Calculated properties

| Crystal | Functional | Result |
|---|---|---|
| SiC(100) (F-43m)/cubic SrS(100) heterojunction | r2SCAN+rVV10 with HSE06 band edges | valence offset (film less substrate) 1.19 eV; conduction offset (film less substrate) -5.58e-05 eV |
| 4H SiC(0001)B/hexagonal MoTe2(0001) heterojunction, coincidence cell 2 | r2SCAN+rVV10 with HSE06 band edges | valence offset (film less substrate) 0.00818 eV; conduction offset (film less substrate) 1.94 eV |
| chalcopyrite MgGeAs2(100)/hexagonal ZnO(10-10) heterojunction | r2SCAN+rVV10 with HSE06 band edges | valence offset (film less substrate) 2.45 eV; conduction offset (film less substrate) 1.44 eV |
| hexagonal WS2(0001)/trigonal Ge2Sb2Te5(0001) heterojunction | r2SCAN+rVV10 with HSE06 band edges | valence offset (film less substrate) -0.770 eV; conduction offset (film less substrate) 0.401 eV |
| cubic CaO(100)/cubic CdTe(100) heterojunction | r2SCAN+rVV10 with HSE06 band edges | valence offset (film less substrate) -1.37 eV; conduction offset (film less substrate) 2.65 eV |
| orthorhombic ZnSb(010)/cubic InP(110) heterojunction | r2SCAN+rVV10 with HSE06 band edges | valence offset (film less substrate) 0.780 eV |
| rhombohedral CrGeTe3(0001)/hexagonal WSe2(0001) heterojunction | r2SCAN+rVV10 with HSE06 band edges | valence offset (film less substrate) 0.0705 eV |
| monoclinic Zn3Mo2O9(001)/tetragonal CuInS2(101) heterojunction | r2SCAN+rVV10 with HSE06 band edges | valence offset (film less substrate) -2.40 eV; conduction offset (film less substrate) 0.812 eV |
| tetragonal InGaAs2(100) [zincblende (110)]/cubic CdSe(110) heterojunction | r2SCAN+rVV10 with HSE06 band edges | valence offset (film less substrate) 0.885 eV; conduction offset (film less substrate) 0.0533 eV |
| orthorhombic Ag2SO4(011)/cubic ZnAl2O4(110) heterojunction | r2SCAN+rVV10 with HSE06 band edges | valence offset (film less substrate) 0.501 eV; conduction offset (film less substrate) -2.38 eV |
| hexagonal CuScO2(11-20)/cubic ZnSe(100) heterojunction | r2SCAN+rVV10 with HSE06 band edges | valence offset (film less substrate) -0.401 eV; conduction offset (film less substrate) 0.909 eV |
| rock-salt LuN(100)/tetragonal AgGaS2(110) heterojunction | r2SCAN+rVV10 with HSE06 band edges | valence offset (film less substrate) 1.68 eV; conduction offset (film less substrate) 0.473 eV |
| orthorhombic Ca2Si(011)/monoclinic Cu2GeS3(010) heterojunction | r2SCAN+rVV10 with HSE06 band edges | valence offset (film less substrate) 1.17 eV; conduction offset (film less substrate) 0.615 eV |
| Pna21 ZnSiN2(010) on P42/nmc HfO2(001) | r2SCAN+rVV10 with HSE06 band edges | valence offset (film less substrate) 1.57 eV; conduction offset (film less substrate) 0.148 eV |
| orthorhombic FeP2(010)/monoclinic V2O5(001) heterojunction | r2SCAN+rVV10 with HSE06 band edges | valence offset (film less substrate) 1.18 eV; conduction offset (film less substrate) -0.0351 eV |
| hexagonal MoSe2(0001)/tetragonal CdZnTe2(100) [zincblende (110)] heterojunction | r2SCAN+rVV10 with HSE06 band edges | valence offset (film less substrate) -0.0312 eV; conduction offset (film less substrate) -0.159 eV |